Calculations on GaInNAs (P3m1) with PET-OMat-S (machine-learned potential) yield a Voigt–Reuss–Hill shear modulus of 13.80 GPa, a polycrystalline Young's modulus (Hill) of 38.73 GPa, an elastic stiffness constant C11 of 68.10 GPa, an elastic stiffness constant C12 of 59.28 GPa, an elastic stiffness constant C13 of 57.98 GPa and an elastic stiffness constant C33 of 151.0 GPa. Calculations on ordered Cd₀.₇₅Zn₀.₂₅Te₀.₂₅S₀.₂₅Se₀.₅ (Pm, monoclinic) (1 + 1 superlattice) with PET-OMAD-S+D3(BJ) (machine-learned potential) yield a Voigt–Reuss–Hill shear modulus of 15.82 GPa, a polycrystalline Young's modulus (Hill) of 43.46 GPa and an ω_max(Γ) of the simulation cell of 300.1 cm^-1. With SevenNet-0 (machine-learned potential), we obtain for CrFe (Pm-3m) (1 + 1 superlattice) a V/N of 11.4 Å³ per atom. Calculations on FeCoNi (P3m1, trigonal) with DFT (PBE) yield a calculated bandgap of 0.00 eV.